RbMnPO4 (P21) | r2SCAN+U | occupation n_2p per O atom 5.1 | occupied O 2p band centre relative to the VBM -3.75 eV
intermetallic BaScPd2Ga2 (P-3m1) | r2SCAN | first-neighbor distance r(Pd–Ga) 2.58 Å | first-neighbor distance r(Sc–Pd) 2.91 Å | first-neighbor distance r(Ba–Ga) 3.57 Å
lutetium platinum arsenide (LuPtAs) (P63/mmc) | r2SCAN | Bader partial charge averaged over Lu sites 1.82 e | Bader partial charge averaged over Pt sites -1.19 e | Bader partial charge averaged over As sites -0.63 e
TiAu (P4/mmm) | r2SCAN | incompressibility 151 GPa
calcium manganese indium sulfide (CaMnIn4S8) (R3m) | r2SCAN | Bader partial charge averaged over Ca sites 1.51 e | Bader partial charge averaged over Mn sites 1.31 e | Bader partial charge averaged over In sites 1.44 e | Bader partial charge averaged over S sites -1.07 e
intermetallic Fe2Ni5Al (I4/mmm) | r2SCAN | interband ε2 at 0.5 eV 58 | interband ε2 at 0.75 eV 43 | interband ε2 at 1 eV 41 | interband ε2 at 1.25 eV 33 | interband ε2 at 1.5 eV 29 | interband ε2 at 2 eV 24
intermetallic SrCaAuSn (F-43m) | r2SCAN | absorption cross section per unit volume of a small sphere in water from 400 to 700 nm 26 μm²/μm³ | absorption cross section per unit volume of a small sphere in water from 700 to 1350 nm 8.4 μm²/μm³
Ce2ON (R-3m) | r2SCAN | first-neighbor distance r(Ce–N) 2.51 Å | first-neighbor distance r(Ce–O) 2.54 Å
intermetallic Sr2MgAg3Bi4 (P-4m2) | r2SCAN+rVV10 | real part of the dielectric function at 633 nm 11 | imaginary dielectric function ε2(633 nm) 16
RbGeCl5 (Imm2) | r2SCAN+rVV10 shifted to the HSE06 gap | long-wavelength refractive index 1.64 | electronic dielectric constant 2.69 | index of refraction at 589 nm 1.67 | long-wavelength Δn 0.059 | double refraction for 589 nm light 0.069 | Abbe value 33
VNiGa (I4mm) | r2SCAN | net magnetic moment μ 0.00 μB per atom
Pb2CdO2ICl (Cm) | r2SCAN+rVV10 | first-neighbor distance r(Cd–O) 2.16 Å | first-neighbor distance r(Pb–O) 2.27 Å | first-neighbor distance r(Cd–Cl) 2.71 Å | first-neighbor distance r(Cd–I) 3.09 Å
Li2ZrF6 (C2/c) | r2SCAN | computed energy gap 6.38 eV
C17H18O4 (Cc) | r2SCAN+rVV10 | effective hole mass parallel to b 3.0 m₀ | hole effective mass at 2° from the c axis 4.5 m₀ | hole effective mass at 2 degrees from the direction perpendicular to the bc plane 34 m₀
intermetallic Ta3Mo2 (R-3m) | r2SCAN | incompressibility 231 GPa
Sn2Te2Se (R-3m) | r2SCAN+rVV10 | centroid of the occupied Te 5p PDOS (EF = 0) -2.68 eV | occupation n_4p per Se atom 4.4 | centroid of the occupied Se 4p PDOS (EF = 0) -3.48 eV